Calculated properties

formula	system	functional	remark	result
Q³ α-cristobalite SiO₂(101) surface (4.9 SiOH nm⁻²)	band of the C-C stretch of CH3 bonded to C (the 3rd highest in wavenumber of 3 such; 2 modes per cell) at the reacting site after the step O-H* + Mo(NtBu)2(NMe2)2 → O-Mo(NtBu)2(NMe2)* + HNMe2, 1.6 nm² cell	DFT-PBEsol	the product may have lower forms	average bond length for the stretching mode 1.530 Å
bare W(110)	band of the antisymmetric C-H stretch of CH2 bonded to C and Ru (2 modes per cell) at the reacting site after the step Ru(dmbd)(CO)3 → Ru(dmbd)(CO)2* + CO* (dmbd = 2,3-dimethylbutadiene), 1.1 nm² cell	DFT-PBEsol	the product may have lower forms	average bond length for the stretching mode 1.095 Å
clean (0001) surface of ruthenium	band of the C-H stretch of CH bonded to two C and two Ru (one mode per cell) at the reacting site after the step RuCp2 → Ru(C5H5)* + C5H5*, 1.0 nm² cell	r2SCAN+rVV10	the product may have lower forms	average bond length for the stretching mode 1.088 Å; Cartesian interatomic force constant along the bond 31.7 eV/Å²
bare Mo(110)	band of the antisymmetric Mo-C stretch of C bonded to three Mo, O and W (the 2nd highest in wavenumber of 3 such; one mode per cell) at the reacting site after the step W(CO)6 → W(CO)5* + CO*, 1.1 nm² cell	rev-vdW-DF2	the product may have lower forms	average bond length for the stretching mode 2.238 Å
amorphous InGaZnO₄ with a surface OH density of 6.9 nm⁻²	band of the O-C stretch of CH bonded to two C and O (mixed with the C-C stretch of CH3 bonded to C; one mode per cell) at the reacting site before the step O-AlMe(OiPr)* + H2O → O-Al(OH)(OiPr)* + CH4 (earlier: AlMe2(OiPr) monomer binds at O-H and loses Me as CH4), 1.2 nm² cell	DFT-PBEsol	one small patch, and a learned potential made the glass	average bond length for the stretching mode 1.452 Å
clean (111) surface of iridium	band of the C-H stretch of CH3 bonded to N (mixed with the antisymmetric C-H stretch of CH3 bonded to N; the higher in wavenumber of 2 such; 3 modes per cell) at the reacting site after the step Ti(NMe2)4 → Ti(NMe2)3* + NMe2*, 1.0 nm² cell	rev-vdW-DF2	the product may have lower forms	average bond length for the stretching mode 1.108 Å
β-Si3N4(0001) with 6.0 NH2 and 6.0 NH per nm²	band of the N-H stretch of hydrogen-bonded NH bonded to two Si (the higher in wavenumber of 2 such; one mode per cell) at the reacting site after the step N-H* + SiHCl3 → N-SiHCl2* + HCl, 1.5 nm² cell	r2SCAN+rVV10	the product may have lower forms	average bond length for the stretching mode 1.025 Å; Cartesian interatomic force constant along the bond 36.4 eV/Å²; H···N hydrogen-bond length 2.14 Å
hydroxylated (1̄11) surface of monoclinic HfO₂ with 2.3 terminal OH/nm² and 2.3 bridging OH/nm²	band of the antisymmetric C-H stretch of CH2 bonded to two C (mixed with the antisymmetric C-H stretch of CH2 bonded to C and Si; one mode per cell) at the reacting site after the step O-H* + Si(nPr)Cl3 → O-Si(nPr)Cl2* + HCl, 1.3 nm² cell	DFT-PBEsol	the product may have lower forms	average bond length for the stretching mode 1.106 Å